formula & space group & functional & result \\
\hline
Ta5Nb2Mn intermetallic & Pbam, No. 55 & r2SCAN & DOS at the Fermi level (SOC included) 1.06 per eV per atom; atomization energy per atom with SOC 6.66 eV atom⁻¹ \\
holmium nickel antimonide Ho5Ni2Sb & I4/mcm, No. 140 & r2SCAN & DOS at the Fermi level (SOC included) 0.76 per eV per atom \\
IrPtGe & F-43m & r2SCAN & DOS at the Fermi level (SOC included) 0.32 per eV per atom \\
Mg2PdAu intermetallic & Fm-3m, No. 225 & r2SCAN & DOS at the Fermi level (SOC included) 0.30 per eV per atom \\
U2Ni12P7 & P-6 & r2SCAN & DOS at the Fermi level (SOC included) 0.72 per eV per atom \\
ruthenium iridium zinc germanide RuIrZnGe & F-43m, No. 216 & r2SCAN & DOS at the Fermi level (SOC included) 0.27 per eV per atom \\
ZrTiSn intermetallic & Pnma, No. 62 & r2SCAN & DOS at the Fermi level (SOC included) 0.54 per eV per atom \\
hafnium zirconium tantalum nitride Hf2ZrTaN4 & P2/m, No. 10 & r2SCAN & DOS at the Fermi level (SOC included) 0.34 per eV per atom; atomization energy per atom with SOC 7.21 eV atom⁻¹ \\
CaAu3Al7 intermetallic & R-3c, No. 167 & r2SCAN & DOS at the Fermi level (SOC included) 0.38 per eV per atom \\
Pd2PtSn4 intermetallic & R-3m, No. 166 & r2SCAN & DOS at the Fermi level (SOC included) 0.33 per eV per atom \\
lanthanum ruthenium iodide La2Ru2I & P63/mmc, No. 194 & r²SCAN+rVV10 & DOS at the Fermi level (SOC included) 0.34 per eV per atom \\
La2Mn3IrSi4 & P-4m2 & r2SCAN & DOS at the Fermi level (SOC included) 0.40 per eV per atom; atomization energy per atom with SOC 4.99 eV atom⁻¹ \\
La3Mg3Pt2In intermetallic & P-62m, No. 189 & r2SCAN & DOS at the Fermi level (SOC included) 0.53 per eV per atom \\
La4GeTeS2 & P2/m, No. 10 & r²SCAN+rVV10 & DOS at the Fermi level (SOC included) 0.38 per eV per atom \\
TaCrNi6 intermetallic & Pmm2, No. 25 & r2SCAN & DOS at the Fermi level (SOC included) 0.70 per eV per atom; atomization energy per atom with SOC 4.95 eV atom⁻¹ \\
barium platinum antimonide BaPt2Sb2 & P4/nmm, No. 129 & r2SCAN & DOS at the Fermi level (SOC included) 0.55 per eV per atom \\
Ta2VRu intermetallic & P4/mmm, No. 123 & r2SCAN & DOS at the Fermi level (SOC included) 0.50 per eV per atom; atomization energy per atom with SOC 6.79 eV atom⁻¹ \\
Co4PtAl5 & P4/mmm & r2SCAN & DOS at the Fermi level (SOC included) 0.26 per eV per atom; atomization energy per atom with SOC 4.78 eV atom⁻¹ \\
Pd2SnBi intermetallic & Pmmn, No. 59 & r2SCAN & DOS at the Fermi level (SOC included) 0.50 per eV per atom \\
Ba2MgPt4In3 intermetallic & P-4m2, No. 115 & r2SCAN & DOS at the Fermi level (SOC included) 0.50 per eV per atom \\
FeRh5Pt2 & I4/mmm & r2SCAN & DOS at the Fermi level (SOC included) 1.01 per eV per atom; atomization energy per atom with SOC 5.23 eV atom⁻¹ \\
francium iron phosphide FrFeP & C2/m, No. 12 & r²SCAN+rVV10 & DOS at the Fermi level (SOC included) 0.57 per eV per atom \\
tantalum iron nitride Ta4Fe2N & Fd-3m, No. 227 & r2SCAN & DOS at the Fermi level (SOC included) 0.46 per eV per atom; atomization energy per atom with SOC 6.83 eV atom⁻¹ \\
Ti6Os7Al16 intermetallic & Fm-3m, No. 225 & r2SCAN & DOS at the Fermi level (SOC included) 0.52 per eV per atom; atomization energy per atom with SOC 5.34 eV atom⁻¹ \\
B2 YAu & Pm-3m & r2SCAN & DOS at the Fermi level (SOC included) 0.49 per eV per atom \\
Sc4IrPd2Ag & R-3m & r2SCAN & DOS at the Fermi level (SOC included) 0.54 per eV per atom \\
Ba2LaAu intermetallic & P4mm, No. 99 & r2SCAN & DOS at the Fermi level (SOC included) 0.86 per eV per atom \\
Ti4Ta2In intermetallic & C2/m, No. 12 & r2SCAN & DOS at the Fermi level (SOC included) 0.97 per eV per atom \\
CaCoSn2 intermetallic & Cmcm, No. 63 & r2SCAN & DOS at the Fermi level (SOC included) 0.40 per eV per atom \\
HfZr2Ir3 intermetallic & Immm, No. 71 & r2SCAN & DOS at the Fermi level (SOC included) 0.32 per eV per atom; atomization energy per atom with SOC 7.07 eV atom⁻¹ \\
CaCu8Sn3 intermetallic & P3m1, No. 156 & r2SCAN & DOS at the Fermi level (SOC included) 0.28 per eV per atom \\
MnIr3Al4 intermetallic & Pmmm, No. 47 & r2SCAN & DOS at the Fermi level (SOC included) 0.32 per eV per atom; atomization energy per atom with SOC 5.41 eV atom⁻¹ \\